SnMgO2 (P4mm) (under 4 GPa) was studied in PBE0@PBE, where its calculated E_gap equals 2.24 eV.